{"compound": "MoCrAl2B2", "space_group": "Amm2", "method": "the RPA on formation and cohesion (on r2SCAN's orbitals)", "cohesive energy E_coh from ACFDT-RPA [eV atom⁻¹]": 4.99, "compound formation energy from RPA total energies [eV atom⁻¹]": -0.39}
{"compound": "tetradymite-type Sb2Te2Se", "space_group": "R-3m", "method": "the RPA on formation and cohesion (on r2SCAN's orbitals)", "cohesive energy E_coh from ACFDT-RPA [eV atom⁻¹]": 2.63, "compound formation energy from RPA total energies [eV atom⁻¹]": -0.18}
{"compound": "SrMg2N2", "space_group": "P-3m1, no. 164", "method": "the RPA on formation and cohesion (on r2SCAN's orbitals)", "cohesive energy E_coh from ACFDT-RPA [eV atom⁻¹]": 3.63, "compound formation energy from RPA total energies [eV atom⁻¹]": -0.87}
{"compound": "Ti4Os5Al", "space_group": "P4/mmm, no. 123", "method": "the RPA on formation and cohesion (on r2SCAN's orbitals)", "cohesive energy E_coh from ACFDT-RPA [eV atom⁻¹]": 7.14}
{"compound": "Pd2Au5", "space_group": "C2/c, no. 15", "method": "the RPA on formation and cohesion (on r2SCAN's orbitals)", "cohesive energy E_coh from ACFDT-RPA [eV atom⁻¹]": 3.43, "compound formation energy from RPA total energies [eV atom⁻¹]": -0.07}
{"compound": "SbAsSe3", "space_group": "Pnma, no. 62", "method": "the RPA on formation and cohesion (on r2SCAN's orbitals)", "cohesive energy E_coh from ACFDT-RPA [eV atom⁻¹]": 2.71, "compound formation energy from RPA total energies [eV atom⁻¹]": -0.18}
{"compound": "chalcopyrite LiInSe2", "space_group": "I-42d", "method": "the RPA on formation and cohesion (on r2SCAN's orbitals)", "cohesive energy E_coh from ACFDT-RPA [eV atom⁻¹]": 3.19}
{"compound": "Ti3ZnN", "space_group": "Pm-3m, no. 221", "method": "the RPA on formation and cohesion (on r2SCAN's orbitals)", "cohesive energy E_coh from ACFDT-RPA [eV atom⁻¹]": 4.82}
{"compound": "C3H6ON2", "space_group": "I41/a, no. 88", "method": "the RPA on formation and cohesion (on r2SCAN's orbitals)", "cohesive energy E_coh from ACFDT-RPA [eV atom⁻¹]": 4.22, "compound formation energy from RPA total energies [eV atom⁻¹]": -0.28}
{"compound": "Ca2Mg(CO3)3", "space_group": "P31c, no. 159", "method": "the RPA on formation and cohesion (on r2SCAN's orbitals)", "cohesive energy E_coh from ACFDT-RPA [eV atom⁻¹]": 5.56, "compound formation energy from RPA total energies [eV atom⁻¹]": -2.36}
{"compound": "PbRuF6", "space_group": "P-1", "method": "the RPA on formation and cohesion (on r2SCAN's orbitals)", "cohesive energy E_coh from ACFDT-RPA [eV atom⁻¹]": 3.73, "compound formation energy from RPA total energies [eV atom⁻¹]": -1.99}
{"compound": "O3-NaScO2", "method": "the RPA on formation and cohesion (on r2SCAN's orbitals)", "cohesive energy E_coh from ACFDT-RPA [eV atom⁻¹]": 5.62, "compound formation energy from RPA total energies [eV atom⁻¹]": -3.152}
{"compound": "BaCa2Ti2O7", "space_group": "I4/mmm", "method": "the RPA on formation and cohesion (on r2SCAN's orbitals)", "cohesive energy E_coh from ACFDT-RPA [eV atom⁻¹]": 5.93}
{"compound": "NaAlS2", "space_group": "I-42d, no. 122", "method": "the RPA on formation and cohesion (on r2SCAN's orbitals)", "cohesive energy E_coh from ACFDT-RPA [eV atom⁻¹]": 3.93, "compound formation energy from RPA total energies [eV atom⁻¹]": -1.50}
{"compound": "HfMoAl", "space_group": "Amm2, no. 38", "method": "the RPA on formation and cohesion (on r2SCAN's orbitals)", "cohesive energy E_coh from ACFDT-RPA [eV atom⁻¹]": 5.61, "compound formation energy from RPA total energies [eV atom⁻¹]": -0.30}
{"compound": "Tc3Pd", "space_group": "P63/mmc", "method": "the RPA on formation and cohesion (on r2SCAN's orbitals)", "cohesive energy E_coh from ACFDT-RPA [eV atom⁻¹]": 6.22, "compound formation energy from RPA total energies [eV atom⁻¹]": -0.125}